PET-MAD-S 1.6 (machine-learned potential) run on Cs2HgF5 (P4/mmm) (remark: without LO-TO splitting) finished: highest zone-center phonon = 437 cm-1